sodium hexachlorotitanate (Na2TiCl6) (P-31m)
functional: r2SCAN+rVV10
electron band mass: 7.08 m0